With harmonic transition-state theory on optB88-vdW//rev-vdW-DF2, we obtain for the SiH3Cl* → SiH3* + Cl* step on Ni/Si-terminated NiSi(111) carrying 1.9 preadsorbed N,N'-dimethylacetamidinate (Me-amd) ligands per nm² (1.54 nm² cell, Me-amd: N,N'-dimethylacetamidinate) (remark: the same calculation in rev-vdW-DF2 missed its lab check on clean surfaces' barriers; an adsorbed state may be short-lived; the saddle has no imaginary mode on a rigid slab; the layer rearranges into a higher form than its reference, and a lower one may exist; the search may have missed a lower arrangement of the layer; a lower path, on which other bonds change too, may exist; the barrier may be too low, as DFT didn't follow the whole path; getting through the layer probably has a higher barrier) a log10 k_fwd (s⁻¹) at 200 °C of 5.5, a log10 k_fwd (s⁻¹) at 300 °C of 6.5 and a log10 k_fwd (s⁻¹) at 400 °C of 7.2. Calculations on the surface reaction CH2N* → CH2* + N* over η2-CuAl(001) (Al/Cu termination, b < c < a setting) with harmonic transition-state theory on r²SCAN+rVV10//rev-vdW-DF2 (remark: the same calculation in rev-vdW-DF2 missed its lab check on barriers; a structure isn't fully relaxed) yield a log10 k_fwd (s⁻¹) at 200 °C of -4.3, a log10 k_fwd (s⁻¹) at 300 °C of -1.2 and a log10 k_fwd (s⁻¹) at 400 °C of 1.0. Calculations on the fragmentation of surface-bound SiI3N(C(CH3)(NCH(CH3)2))(CH(CH3)2) into the adsorbates N,N'-diisopropylacetamidinate and SiI3 on the cobalt/silicon-terminated (110) face of CoSi2 (iPr-amd: N,N'-diisopropylacetamidinate) with harmonic transition-state theory on r²SCAN+rVV10//rev-vdW-DF2 (remark: the same calculation in rev-vdW-DF2 missed its lab check on barriers; a lower, chelated state may have been missed) yield a log10 k_fwd (s⁻¹) at 200 °C of -0.5, a log10 k_fwd (s⁻¹) at 300 °C of 1.8 and a log10 k_fwd (s⁻¹) at 400 °C of 3.4. Calculations on the reaction Al(C2H5)3* → Al(C2H5)2* + C2H5* on Al-terminated RuAl(100) precovered with 2.5 (EtCp) per nm² (1.61 nm² of surface per periodic cell) with harmonic transition-state theory on optB88-vdW//rev-vdW-DF2 (remark: the same calculation in rev-vdW-DF2 missed its lab check on clean surfaces' barriers; the barrier may be far too high, as the path may not begin at the reactant's lowest pose; the layer rearranges into a higher form than its reference, and a lower one may exist; the search may have missed a lower arrangement of the layer; no saddle, and the path may rise further; may be too fast, as any rise to the separated fragments isn't counted) yield a log10 k_fwd (s⁻¹) at 200 °C of 1.0, a log10 k_fwd (s⁻¹) at 300 °C of 2.7 and a log10 k_fwd (s⁻¹) at 400 °C of 4.0. Calculations on the reaction SiHCl3* → SiHCl2* + Cl* on Si-terminated tetragonal MoSi2(112) precovered with 4.0 PF3 per nm² (1.24 nm² of surface per periodic cell) with harmonic transition-state theory on optB88-vdW//rev-vdW-DF2 (remark: the same calculation in rev-vdW-DF2 missed its lab check on clean surfaces' barriers; an adsorbed state may be short-lived; the layer has a lower arrangement that the search missed; the search may have missed a lower arrangement of the layer; only an estimate, as no saddle converged) yield a log10 k_fwd (s⁻¹) at 200 °C of 4.6, a log10 k_fwd (s⁻¹) at 300 °C of 5.8 and a log10 k_fwd (s⁻¹) at 400 °C of 6.6. With harmonic transition-state theory on optB88-vdW//rev-vdW-DF2, we obtain for the dissociation of adsorbed MoO(OH)I2 into adsorbed MoO2I2 and H on Mo(111) (remark: the same calculation in rev-vdW-DF2 missed its lab check on barriers) a log10 k_fwd (s⁻¹) at 200 °C of 1.1, a log10 k_fwd (s⁻¹) at 300 °C of 3.2 and a log10 k_fwd (s⁻¹) at 400 °C of 4.6. Calculations on the reaction ZrCp2Cl2* + Si* → ZrCp2Cl* + SiCl* on Si-terminated ZrSi2(021) (axes c < a < b) with harmonic transition-state theory on rev-vdW-DF2 (remark: this method missed its lab check on barriers; the barrier may be far too high, as the path may not begin at the reactant's lowest pose) yield a log10 of the forward rate coefficient in s⁻¹ per surface site at 200 °C, for unit coverages of the reactants of 4.3, a log10 of the forward rate coefficient in s⁻¹ per surface site at 300 °C, for unit coverages of the reactants of 5.7, a log10 of the forward rate coefficient in s⁻¹ per surface site at 400 °C, for unit coverages of the reactants of 6.7 and a common logarithm of the rate constant of the back reaction in s⁻¹ per site, at 300 °C and unit coverages of 5.7. With harmonic transition-state theory on RPBE//rev-vdW-DF2, we obtain for the reaction Zr(CH3CH(CH2)CH3)I3* → Zr(CH3C(CH2)CH3)I3* + H* on Al-terminated D023-ZrAl3(110) (remark: the barrier may be too low, as DFT didn't follow the whole path) a log10 k_fwd (s⁻¹) at 200 °C of 8.5, a log10 k_fwd (s⁻¹) at 300 °C of 9.3, a log10 k_fwd (s⁻¹) at 400 °C of 9.9 and a common logarithm of the rate constant of the back reaction in s⁻¹ per site, at 300 °C and unit coverages of 10.2. Calculations on the reaction CH2C(C)C(CH3)CO* + O* → CHC(C)C(CH3)CO* + OH* on Ru(10-15) with harmonic transition-state theory on optB88-vdW//rev-vdW-DF2 (remark: the same calculation in rev-vdW-DF2 missed its lab check on barriers; the barrier may be far too high, as the path may not begin at the reactant's lowest pose) yield a log10 of the forward rate coefficient in s⁻¹ per surface site at 200 °C, for unit coverages of the reactants of -6.6, a log10 of the forward rate coefficient in s⁻¹ per surface site at 300 °C, for unit coverages of the reactants of -3.2, a log10 of the forward rate coefficient in s⁻¹ per surface site at 400 °C, for unit coverages of the reactants of -0.7 and a common logarithm of the rate constant of the back reaction in s⁻¹ per site, at 300 °C and unit coverages of -0.1. Calculations on the reaction Al(CH3CH(CH2)CH3)3* → Al(CH3CH(CH2)CH3)2* + CH3CH(CH2)CH3* on Al/Ni-terminated NiAl(110) precovered with 1.2 acac per nm² (1.64 nm² cell, acac: acetylacetonate) with harmonic transition-state theory on r²SCAN+rVV10//rev-vdW-DF2 (remark: the same calculation in rev-vdW-DF2 missed its lab check on clean surfaces' barriers; the saddle has no imaginary mode on a rigid slab; may be too fast, as any rise to the separated fragments isn't counted) yield a log10 k_fwd (s⁻¹) at 200 °C of 10.5, a log10 k_fwd (s⁻¹) at 300 °C of 10.9, a log10 k_fwd (s⁻¹) at 400 °C of 11.2 and a base-10 logarithm of the reaction probability per incident gas molecule at 300 °C, if not blocked by the layer of 0.0. Calculations on the decomposition step of surface-bound cyclic CH(CH2CH3)CH2CH2CH2CH2 to cyclic C(CH2CH3)CH2CH2CH2CH2 plus adsorbed H on Ir(100) with harmonic transition-state theory on rev-vdW-DF2 (remark: this method missed its lab check on barriers) yield a log10 k_fwd (s⁻¹) at 200 °C of 6.7, a log10 k_fwd (s⁻¹) at 300 °C of 7.8, a log10 k_fwd (s⁻¹) at 400 °C of 8.5, a common logarithm of the rate constant of the back reaction in s⁻¹ per site, at 300 °C and unit coverages of 5.7 and a log10 of the reaction probability per incident gas molecule at 300 °C of -0.8. With harmonic transition-state theory on optB88-vdW//rev-vdW-DF2, we obtain for the reaction SiH3Cl* → SiH3* + Cl* on Ni-terminated δ-Ni2Si(100) (axes b < a < c) precovered with 5.7 Cl per nm² (1.05 nm² cell) (remark: the same calculation in rev-vdW-DF2 missed its lab check on clean surfaces' barriers; the layer rearranges into a higher form than its reference, and a lower one may exist; the barrier may be too high, as the path starts above the reactants' lowest state) a log10 k_fwd (s⁻¹) at 200 °C of 8.7, a log10 k_fwd (s⁻¹) at 300 °C of 9.4 and a log10 k_fwd (s⁻¹) at 400 °C of 9.9. With harmonic transition-state theory on RPBE//rev-vdW-DF2, we obtain for the surface reaction Al(CH3)2(ads) + CoCl2(ads) → Al(CH3)2Cl(ads) + CoCl(ads) on Co(0001) (remark: the path may rise further; only an estimate, as no saddle converged; a reactant or product has no intact minimum; further bonds break past the saddle) a log10 of the forward rate coefficient in s⁻¹ per surface site at 200 °C, for unit coverages of the reactants of 7.2, a log10 of the forward rate coefficient in s⁻¹ per surface site at 300 °C, for unit coverages of the reactants of 8.1 and a log10 of the forward rate coefficient in s⁻¹ per surface site at 400 °C, for unit coverages of the reactants of 8.8. With harmonic transition-state theory on optB88-vdW//rev-vdW-DF2, we obtain for the surface reaction CH2CHCHC(a) → CHCHCHC(a) + H(a) on the Si termination of HfSi(210) (unit cell axes b < c < a) (remark: the same calculation in rev-vdW-DF2 missed its lab check on barriers) a log10 k_fwd (s⁻¹) at 200 °C of 3.0, a log10 k_fwd (s⁻¹) at 300 °C of 4.8, a log10 k_fwd (s⁻¹) at 400 °C of 6.0 and a common logarithm of the rate constant of the back reaction in s⁻¹ per site, at 300 °C and unit coverages of 4.5. Calculations on the dissociation of adsorbed AlHF into adsorbed AlH and F on Pt(111) with harmonic transition-state theory on optB88-vdW//rev-vdW-DF2 (remark: the same calculation in rev-vdW-DF2 missed its lab check on barriers; the saddle has no imaginary mode on a rigid slab) yield a log10 k_fwd (s⁻¹) at 200 °C of -5.3, a log10 k_fwd (s⁻¹) at 300 °C of -2.3, a log10 k_fwd (s⁻¹) at 400 °C of -0.2 and a common logarithm of the rate constant of the back reaction in s⁻¹ per site, at 300 °C and unit coverages of 11.0. With harmonic transition-state theory on optB88-vdW//rev-vdW-DF2, we obtain for the step TiF4* + SiCl3* → TiF3* + SiCl3F* on the Si/Ti-terminated (131) facet of C54-TiSi2 (axes a < b < c) (remark: the same calculation in rev-vdW-DF2 missed its lab check on barriers; further bonds break past the saddle) a log10 of the forward rate coefficient in s⁻¹ per surface site at 200 °C, for unit coverages of the reactants of -1.7, a log10 of the forward rate coefficient in s⁻¹ per surface site at 300 °C, for unit coverages of the reactants of 0.8, a log10 of the forward rate coefficient in s⁻¹ per surface site at 400 °C, for unit coverages of the reactants of 2.5 and a common logarithm of the rate constant of the back reaction in s⁻¹ per site, at 300 °C and unit coverages of 11.2.